DFT results

formula & symmetry & theory & real part of the dielectric constant at a wavelength of 633 nm & imaginary dielectric function ε$_2$(633 nm) \\
\hline
Ca$_2$IrSn$_2$ & C2/m & DFT (r2SCAN) & 2.7 & 12 \\
TiNb$_2$V$_2$B$_6$ & Cmmm & DFT (r2SCAN) & 1.4 & 19 \\